Calculated properties

compound, symmetry, functional, density ρ [g cm⁻³], energy above the convex hull of competing phases [meV atom⁻¹]
Cu3Ti3O8, C2/m, r2SCAN+U, 4.94, 35